First-principles data

Formula  Space group  Case  Method  Remark  Highest phonon wavenumber at q = 0 (without LO–TO splitting) [cm⁻¹]
La$_2$ScInO$_6$  No. 148  -  DFT-HSE06  without LO-TO splitting  680
Cr$_3$N$_2$  No. 166  -2.4% uniaxial strain parallel to [1$\bar{1}$00]  DFT-r2SCAN  without LO-TO splitting  640
fluorosulfuryl azide  No. 9  -  PET-OMAD-S+D3(BJ) (machine-learned potential)  without LO-TO splitting  2285
NaMgAsO$_4$  No. 82  -  SevenNet-0 (machine-learned potential)  without LO-TO splitting  803
HfFeGa$_5$  No. 123  -  DFT-r2SCAN  without LO-TO splitting  302
Bi$_4$Te$_3$S$_3$  No. 31  [010], [100] shear strain component = +1.5%  PET-OMAD-S+D3(BJ) (machine-learned potential)  doubtful: it relaxed to a cell whose proportions differ from the given one's by over 8%; without LO-TO splitting  255
L10 NiPd  -  -  DFT-r2SCAN  without LO-TO splitting  243
In$_3$AsS$_3$  No. 8  -  DFT-r2SCAN  without LO-TO splitting  344
Hf2Ti2C  P-3m1  on the lattice of Hf2Ti2O  HSEsol  without LO-TO splitting  632
InGaAlN3  Cmc21  -  DFT-PBEsol  without LO-TO splitting  718
RbSc$_2$F$_7$  No. 65  -  r²SCAN+D3(BJ)-ATM  without LO-TO splitting  536
Y2Ni2Te  P-6m2  -  PET-OMat-S (machine-learned potential)  without LO-TO splitting  238
InAl$_4$As$_4$Bi  No. 160  -  PET-MAD-S 1.6+D3(BJ) (machine-learned potential)  without LO-TO splitting  386
B$_4$PAs$_2$Sb  No. 25  +1% biaxial strain parallel to (100)  DFT-r2SCAN  without LO-TO splitting  719
VTiCN  No. 109  -  SevenNet-l3i5 (machine-learned potential)  without LO-TO splitting  600
Ta4W  R-3m  on the lattice of V4W  PET-OMat-S (machine-learned potential)  without LO-TO splitting  248
NbMoGe$_4$  No. 12  -  DFT-r2SCAN  without LO-TO splitting  249
BaMgCd  No. 187  keeping the BaMgAg lattice  PET-OMAD-S (machine-learned potential)  without LO-TO splitting  226
Ga$_3$Al$_3$N$_5$As  No. 156  -  DFT-PBEsol  without LO-TO splitting  734
BaZn$_2$InSn  No. 119  -  DFT-PBEsol  without LO-TO splitting  192
Cd6Zn2Se5Te3  P3m1  -  Stillinger-Weber (force field)  without LO-TO splitting  300
CsLiSe  No. 129  -  DFT (LDA)  without LO-TO splitting  358
YCrF$_6$  No. 148  -4.5% biaxial (0001) strain at constant perpendicular cell length  DFT-PBEsol  without LO-TO splitting  623
CoTeI  No. 59  at a pressure of 3 GPa  r²SCAN+rVV10  without LO-TO splitting  268
Sn$_2$OFBr  No. 67  [010], [001] shear strain component = +1.8%  DFT-r2SCAN  without LO-TO splitting  427
MgZrAuZn  F-43m  on the lattice of MgZrAuAg  PET-OMat-S (machine-learned potential)  without LO-TO splitting  221
Sr$_2$Au$_3$Si  No. 25  -  DFT-PBEsol  without LO-TO splitting  311
Ta$_4$Cr$_3$  No. 191  -  BEEF-vdW  without LO-TO splitting  304
CdZnSSe  No. 115  keeping the MgZnSSe lattice  DFT-PBEsol  without LO-TO splitting  310
Ca$_2$ZnO$_3$  No. 164  -  rigid-ion Morse (force field)  without LO-TO splitting  634
V$_4$Cr  No. 87  -  DFT-r2SCAN  without LO-TO splitting  281
MoSe3  Imma  -  DFT-r2SCAN  without LO-TO splitting  275